Calculations on substitutional Pb on the Au site at the (111) intrinsic stacking fault in gold (Fm-3m, no. 225) with r2SCAN (VASP) (remark: not checked against measurements) yield an E_seg at the site nearest the fault plane, negative for binding of -0.104 eV.
Calculations on a single H atom trapped in an O vacancy in low-density amorphous InGaZnO4 (5.53 g cm⁻³) (0 charge state, H–Ga bond length 1.54 Å, shortest H···O distance 2.76 Å) with r²SCAN (remark: a learned potential made the glass) yield a H Bader charge of -0.36 e.
With r2SCAN+rVV10//rev-vdW-DF2, we obtain for the step in which adsorbed N2H4 and adsorbed F react to give adsorbed NH2NH and adsorbed HF on Rh(111) (remark: not checked against measurements; the slab's lower magnetic state isn't used) a reaction energy for separately adsorbed reactants and products of -0.04 eV.
With RPBE on rescaled rev-vdW-DF2 geometries, we obtain for Zn_Nb in NbSi2(10-12) (Si-terminated, site depth 4.1 Å) (remark: the same calculation in rev-vdW-DF2 missed its lab check on pure metals) an energy to replace one niobium atom with zinc using the elemental solids as reservoirs of 3.57 eV.